DFT results

Crystal & Space group & Case & Method & Unit-cell edge length a [angstrom] & Unit-cell parameter b [angstrom] & Cell length c [angstrom] & Density ρ [g cm⁻³] & Average nearest-neighbor distance ⟨dNN⟩ [angstrom] & Shortest Ni–neighbor distance in the first coordination shell [angstrom] \\
\hline
YNiS3 & Pnma & -1% biaxial strain in the (001) plane & PBEsol & 6.790 & 8.799 & 5.647 & 4.799 & 2.380 & 2.288 \\